Simulation summary

Task: estimate the r2SCAN result for a Zn atom (bonded to 4 O; 3.84 Å from the defect) at interstitial H (charge -1; as a hydroxyl; nearest metals Ga at 2.5 Å, In at 2.7 Å, Zn at 3.0 Å, In at 3.4 Å and In at 3.5 Å) in a-InGaZnO4 obtained at a quenching rate of 270 K ps⁻¹ (remark: not checked against measurements; a learned potential made the glass; it may ionize in a larger cell; metals trap two of the electrons, and in HSE06 such forms are almost never as stable as charge +1; without the cell's charged background, about 0.2 eV higher per unit of positive charge; with the core hole its sign may differ).
Answer: initial-state Zn 1s core-level binding energy shift relative to the Zn average in the defect-free film -0.14 eV and ΔEB(Zn 1s, initial state) with respect to the same site in the defect-free cell 0.04 eV